fluorinated wurtzite ZnO(0001), with 5.6 bridging F per nm², surface Zn atom (bonded to 3 O and F; 1.2 Å below the adsorbate-free surface's top heavy atom; one of 4 alike) beside reacted acetic acid (split into C2H3O2 (on Zn) and H (on F)), surface coverage 0.92 nm⁻² by HSE06 ΔSCF on r²SCAN+rVV10 geometries (remark: its lab check passed, but had no case like this; the slab has an unscreened polarization field; the slab's own field lowers the top's lines by roughly 0.2 eV against the substrate's; its calibration, in a metal, may not carry over; other products may be lower) → BE(Zn 2p3/2) relative to E_vac of the surface prior to adsorption (single-line experimental calibration) 1027.32 eV